{"formula": "Ti2CP", "sg": "P63/mmc", "xc": "DFT (r2SCAN)", "average volume per atom [A^3/atom]": 12.6}
{"formula": "Cl2 Eu9 N2 O6", "sg": "R3̄m", "xc": "DFT (PBE)", "average volume per atom [A^3/atom]": 18.6}
{"formula": "As8 Br2 S9", "sg": "P1", "xc": "r2SCAN+D4", "magnetic moment per atom [μ_B/atom]": 0.00}
{"formula": "Cu3Be2B2S7", "sg": "C2", "xc": "DFT (PBE)", "magnetic moment per atom [μ_B/atom]": 0.05}
{"formula": "Ba2 In5 Pd12", "sg": "R3̄m", "xc": "DFT (r2SCAN)", "formation energy from the elements [eV per atom]": -0.48}
{"formula": "MnPd3Te4", "sg": "P-3m1", "xc": "DFT (r2SCAN)", "calculated band gap [eV]": 0.00}
{"formula": "Al2 Rb2 S1 Se3", "sg": "C2", "xc": "HSEsol", "calculated band gap [eV]": 3.07}
{"formula": "B1 Fe1 Ta1", "sg": "P6̄2m", "xc": "PBEsol+DMFT at 600 K with a fixed double counting", "relative DMFT spectral weight of the magnetic ions at the poorer gap edge (taken as 0 for no gap or a gap set by a wide band) [%]": 0.0}